Pb8S7Se in Cmmm, tin replacing lead (Sn_Pb) (site 4 of 4), with 12.5% tin; PBEsol; calculated highest occupied to lowest unoccupied eigenvalue gap 0.000 eV
KCrS2 (potassium chromium disulfide) in R3m, titanium replacing chromium (Ti_Cr), site fraction 1/7; HSE06; calculated highest occupied to lowest unoccupied eigenvalue gap 1.931 eV; total magnetic moment per cell 19 Bohr magnetons; maximum local spin moment 3.095 Bohr magnetons
PtPd12Sn3 in P4/mmm, neutral vacancy on the palladium sublattice (V_Pd) (site 3 of 5), 32-atom host supercell; r2SCAN; calculated highest occupied to lowest unoccupied eigenvalue gap 0.000 eV
ZrHgS2 in R-3m, neutral vacancy on the mercury sublattice (V_Hg), 28-atom host supercell; LDA (VWN); calculated highest occupied to lowest unoccupied eigenvalue gap 0.117 eV
Cs2AgAuCl6 in I4/mmm; r²SCAN0; calculated highest occupied to lowest unoccupied eigenvalue gap 2.302 eV
orthorhombic ZnSiN2 in Pna21, Fe substituting for Si, 25% Fe; PBEsol; calculated highest occupied to lowest unoccupied eigenvalue gap 0.000 eV
Ti4AlN3 in P63/mmc, Br substituting for N (site 2 of 2), 4.17% Br; PBEsol (remark: doubtful: the moment doesn't fit the electron count, so bands are partly filled on this k-mesh); calculated highest occupied to lowest unoccupied eigenvalue gap 0.000 eV
Sn4GeTe5 in C2/m, neutral antisite tin on the tellurium sublattice (Sn_Te) (site 3 of 3), 30-atom host supercell; PBEsol; calculated highest occupied to lowest unoccupied eigenvalue gap 0.000 eV
Ge3Si2 in I-4m2, neutral vacancy on the silicon sublattice (V_Si) (site 2 of 2), 30-atom host supercell; LDA; calculated highest occupied to lowest unoccupied eigenvalue gap 0.000 eV
Mg2MnGaN4 in Pmn2_1, neutral antisite gallium on the manganese sublattice (Ga_Mn), 32-atom host supercell; PBEsol; calculated highest occupied to lowest unoccupied eigenvalue gap 0.000 eV
In3GaSb4 in Cm, S substituting for Sb (site 6 of 8), 1 in 24; HSE06; calculated highest occupied to lowest unoccupied eigenvalue gap 0.000 eV
chalcopyrite copper indium selenide; MS-PBEl; calculated highest occupied to lowest unoccupied eigenvalue gap 0.000 eV
Ga6AlAs7 in R3, neutral As vacancy (site 3 of 3), 42-atom cell; GAM; calculated highest occupied to lowest unoccupied eigenvalue gap 0.000 eV
In3Ga2N5 in R3m; LDA; calculated highest occupied to lowest unoccupied eigenvalue gap 0.042 eV
BaCa3Pd in I4mm; optB86b-vdW; calculated highest occupied to lowest unoccupied eigenvalue gap 0.000 eV
Ge3Si in P3m1, bismuth replacing silicon (Bi_Si) (site 1 of 4), site fraction 1/12; HSE06; calculated highest occupied to lowest unoccupied eigenvalue gap 0.000 eV; maximum local spin moment 0.063 Bohr magnetons